Computed values

DFT (r2SCAN) gives W<sub>3</sub>PN<sub>2</sub> (R32, rhombohedral) (remark: doubtful: the cell and its end members may not have kept one structure) an E<sub>mix</sub> (ref. WN and WP, both P-6m2) of 250.1 meV per atom.